Simulation summary

r²SCAN run on La₂Pd₃AuSi₄ (P4̄m2) finished: density of states at the Fermi level = 0.40 per eV per atom
r2SCAN+U+rVV10 run on Rb₂NiBr₄Cl₂ (I4/mmm) finished: density of states at the Fermi level = 0.31 per eV per atom
r²SCAN run on SrPd₃Al₂ (Cmcm) finished: density of states at the Fermi level = 0.39 per eV per atom
r²SCAN run on Mg₃Rh₃CuGa₂ (P6̄2m) finished: density of states at the Fermi level = 0.30 per eV per atom
r²SCAN run on Mn₂Fe (Cmcm) finished: density of states at the Fermi level = 0.65 per eV per atom
r²SCAN run on Ti₃ZnB₄ (Pmmm) finished: density of states at the Fermi level = 0.18 per eV per atom
r²SCAN run on CaYZn (I4mm) finished: density of states at the Fermi level = 0.84 per eV per atom
r²SCAN run on Sc₂ZrGaO (P4/mmm) finished: density of states at the Fermi level = 0.67 per eV per atom